Computed values

- Ba2Zn5O7 in Cmc21: r²SCAN E_f -1.96 eV/atom
- Ga2AlV3O12 in C2/m: r2SCAN+U E_f -2.42 eV/atom
- Ni6Zr7S14 in P3: r²SCAN E_f -1.43 eV/atom
- Mg2HfB6 in P6/mmm: r2SCAN+rVV10 E_f -0.46 eV/atom
- ErZr3Hg4 in Im-3m: r²SCAN E_f -0.27 eV/atom
- P2S3 in C2: r2SCAN+rVV10 E_f -0.18 eV/atom; vs expt.: P2S3 (phase not stated): formation enthalpy -19.2 kcal/mol (298 K)
- half-Heusler LuPdSb in F-43m: r²SCAN E_f -1.17 eV/atom
- Sr3WO6 in P1: r2SCAN+U E_f -2.99 eV/atom